Simulation summary

r²SCAN+rVV10 gives an N atom (in C11H24HfN3; bonded to H, 2 C and Hf; donating an H bond to O) of reacted HfCp(NMe2)3 (turned into C11H24HfN3 (with H from the slab, on O)) on Ge(100)-(2×1) with one OH and one H coadsorbed on each dimer in a non-alternating arrangement along the row (0.78 nm⁻² coverage) (remark: other products may be lower) a N–H bond length of 1.02 Å, a N–C bond length of 1.47 Å, a N–Hf bond length of 2.55 Å, a donated H-bond length (H···O) of 2.17 Å and a height z (z = 0 at the top heavy atom of the adsorbate-free surface) of 2.1 Å. r²SCAN+rVV10 predicts that an N atom (bonded to 2 H and C, and to Mo of the surface) of intact adsorbed MeNH2 on bare Mo(110) slab (0.89 nm⁻² coverage) has a N–H bond length of 1.02 Å, a N–C bond length of 1.48 Å, a N(adsorbate)-Mo(surface) bond distance of 2.29 Å and a height z (z = 0 at the top heavy atom of the adsorbate-free surface) of 2.4 Å. r²SCAN+rVV10 predicts that a surface N atom (bonded to H and Si, and to Si of the adsorbate; donating an H bond to N; level with the adsorbate-free surface's top heavy atom) beside the adsorbed product of the step N-SiH(NMe2)2* + N2H4 → N-SiH(NMe2)(NHNH2)* + HNMe2 (earlier: SiH(NMe2)3 binds at N-H and loses NMe2 as HNMe2) on β-Si3N4(0001) surface with 6.0 NH2 and 6.0 NH groups per nm² (0.67 nm⁻² coverage) (remark: the product may have lower forms) has a N–H bond length of 1.02 Å, a N–Si bond length of 1.72 Å, a N–Si(ads) bond length of 1.70 Å and a donated H-bond length (H···N) of 2.00 Å. r²SCAN+rVV10 gives an N atom (in a molecule with no bond to the surface; bonded to 2 H and C; accepting an H bond from O, donating 2 H bonds to O) of intact adsorbed tBuNH2 on a-SiO2 (4.1 OH/nm²) (0.69 nm⁻² coverage) (remark: one small patch, and a learned potential made the glass; the surface is metastable, as it has a lower form; at best metastable, as a reacted form is lower) a N–H bond length of 1.02 Å, a N–C bond length of 1.49 Å, a hydrogen-bond distance to the H of the donor O–H group of 1.45 Å, a shortest donated H···O hydrogen-bond length of 2.05 Å and a height z (z = 0 at the top heavy atom of the adsorbate-free surface) of -0.6 Å.